We ran PET-OMAD-S (machine-learned potential) on an isolated sheet of ordered InSiTe0.5S2.5 (remark: doubtful: the cell and its end members may not have kept one structure) and found that its enthalpy of mixing from the two-dimensional end members InSiTe3 and InSiS3 of the same structure type is 10.77 meV/atom.